Computed values

With DFT (r2SCAN), we obtain for neutral interstitial W in W₃TaS₇Se (Cm, No. 8) (24-atom cell) (remark: doubtful: the average over energy may be far from the value at the Fermi level itself, and can even change the other way) a density of states within about 0.4 eV of the Fermi level of 0.167 states/eV per atom.
With PET-OMat-S (machine-learned potential), we obtain for a neutral Ge vacancy (site 1 of 2) in ordered Sn₀.₁₂₅Ge₀.₂₅Si₀.₆₂₅ (Pmm2, No. 25) (32-atom cell, from the pure elements) a formation energy of 1.74 eV.
Calculations on Ca4Ru2CoIrSn8 (Cm) with optB88-vdW yield a density of states within about 0.4 eV of the Fermi level of 0.536 states/eV per atom.
With HSE12s, we obtain for a C-on-B substitution (9-fold site) in MoV₂B₄ (Immm, No. 71) (1 in 20) a density of states within about 0.4 eV of the Fermi level of 0.321 states/eV per atom.
With hybrid DFT (HSE06), we obtain for the (100) surface of AcHO₂ (P2₁, No. 4) (4.2 Å film) a surface energy of 0.46 J/m².
With DFT (PBEsol), we obtain for the (010) surface of SnAu₂BaS₄ (I222, No. 23) (3.8 Å film) an ionization potential of 5.77 eV.
Calculations on the (100) surface of IrMgGe (P4/nmm, No. 129) (12.2 Å film) with SCAN+rVV10 (remark: doubtful: it includes the strain energy of another functional's geometry) yield a surface energy of 1.65 J/m².
With DFT (PBEsol), we obtain for Hf2Ta4SiGe3 (Amm2) a bulk modulus of 189 GPa.
With DFT (r2SCAN), we obtain for the (101̄0) surface of AlIn₂La₆ (P6̄2m, No. 189) (7.3 Å film) a work function of 3.00 eV.
With hybrid DFT (HSE06), we obtain for a neutral P vacancy (site 4 of 6) in AlGaIn₄P₆ (P3m1, No. 156) (48-atom cell) (remark: doubtful) a net spin moment of the cell of 0.000 μB and a largest spin moment on one atom of 0.000 μB.
Experiment gives undoped AgInO2 (α, delafossite, R-3m) a band gap of 1.9 eV. Calculations on a Bi-on-Ag substitution in 3R-silver indium oxide (1 in 7) with rev-vdW-DF2 (remark: doubtful: the moment doesn't fit the electron count, so bands are partly filled on this k-mesh) yield a computed widest gap near the Fermi level of 0.835 eV and a computed gap between filled and empty levels of 0.000 eV.
With SCAN+rVV10, we obtain for a Bi-on-Sn substitution in ordered Sn₀.₂₅Ge₀.₂₅Si₀.₅O₂ (P2, No. 3) (1 in 4) a net spin moment of the cell of 1 μB and a largest spin moment on one atom of 0.283 μB.
With hybrid DFT (HSE06), we obtain for magnesium dititanate (MgTi₂O₅) (C2/c, No. 15) a lattice constant a of 9.967 Å, a lattice constant b of 5.125 Å and a lattice constant c of 6.991 Å.
With DFT (r2SCAN), we obtain for a neutral Zn vacancy (next to 2 S and 2 Te) in ordered Cd₀.₆Zn₀.₄S₀.₈Te₀.₂ (Imm2, No. 44) (30-atom cell) a mean outward shift of the defect site's first shell of neighbours of -0.244 Å and a largest shift of a host atom of 0.688 Å.
Calculations on a Cd-on-Al substitution (next to 6 Al, 4 Co and 4 Cu) in Al₄Cu₂CoRu (P4mm, No. 99) (1 in 16) with DFT (r2SCAN) yield a lattice constant a of 2.974 Å, a lattice constant c of 11.65 Å, a mean distance from the doped site to its 14 nearest neighbours of 2.771 Å and a change in volume per atom of 1.573 %.
Calculations on the (100) surface of Cu₇Pd₃ (C2/m, No. 12) (19.3 Å film) with DFT (r2SCAN) yield a density of states within about 0.2 eV of the Fermi level of 0.288 states/eV per atom.